With DD-PBE0 on HSE06 geometries, we obtain for Zn on La's site in hexagonal La2O3 in P-3m1 (charge +1, spin 1, about Cs symmetry, nucleus: La with 7 O at 2.34 to 2.80 Å, 2.76 Å from the atom with the most spin, mean of 2 alike) (remark: a lower, rearranged state exists; the isotropic part lacks core polarization) an A<sub>iso</sub>(¹³⁹La) of -7.56 MHz and an anisotropic ¹³⁹La hyperfine coupling constant b (A∥ = a + 2b) of 0.57 MHz.